Computed values

The point defect Li_Mg (12-fold site) in intermetallic Mg2ScCu (C2/m) (1 of 16 replaced) was studied in HSE06, where its electronic density of states near the Fermi level (within about 0.4 eV) equals 0.560 states/eV per atom.